First-principles data

| Formula | System | Method | Remark | Common logarithm of the fraction of sites occupied by the intact molecule at equilibrium at 250 °C, disregarding reactions |
|---|---|---|---|---|
| non-crystalline SiO2 with 4.1 surface OH groups per square nanometer | p-toluidine adsorbed, 1.45 nm² supercell, gas pressure 10 Pa | transition-state theory on r²SCAN+rVV10 | not checked against measurements; one patch of a glass that a learned potential made; the slab has a lower form | -4.2 |